Formula  System  Method  Remark  Harmonic wavenumber (intensity-weighted mean) [cm-1]  Anharmonic wavenumber (Morse estimate) [cm-1]  Harmonic wavenumber with D in place of H [cm-1]
amorphous SiO$_{2}$ surface model (OH coverage = 4.1 nm⁻²)  band of the symmetric C-H stretch of CH3 bonded to N (2 modes per cell) at the reacting site before the step O-H* + (O)2Hf(NEtMe)2* → (O)3Hf(NEtMe)* + HNEtMe (earlier: Hf(NEtMe)4 binds at O-H and loses NEtMe as HNEtMe, then the grafted group loses NEtMe as HNEtMe to another O-H), cell area 1.5 nm²  r2SCAN+rVV10  such values missed their lab check in r2SCAN+rVV10; one small patch, and a learned potential made the glass  2956  2820  2123